Calculated properties

crystal & case & functional & remark & nuclear quadrupole coupling constant C_Q of ⁷¹Ga [MHz] & asymmetry parameter of the nuclear quadrupole interaction \\
\hline
amorphous InGaZnO4 of low density (4.75 g/cm³) & Ga atom (bonded to 4 O; 3.71 Å from the defect) at interstitial H (charge -1; as H on metal; nearest metals Zn at 1.6 Å, Zn at 1.7 Å, Ga at 3.7 Å, In at 3.8 Å and Zn at 3.9 Å) & r2SCAN & such values missed their lab check; a learned potential made the glass; usually not the lowest form at this charge; includes a lasting rearrangement of the glass & -9.1 & 0.76 \\